Calculated properties

r2SCAN with spin–orbit coupling gives Mg2Co2Si (space group P4/mbm) a magnetic anisotropy constant of 0.089 MJ/m³ and a magnetic anisotropy energy of 0.020 meV per magnetic atom.